Computed values

With DFT (LDA), we obtain for rock-salt CdTe a density of states within about 0.2 eV of the Fermi level of 0.508 states/eV per atom and a mean Fermi velocity of 5.723 10⁵ m/s.

With DFT-PBEsol, we obtain for Cs2PbF2I4 (I4/mmm) a volume of 40 Å³ per atom.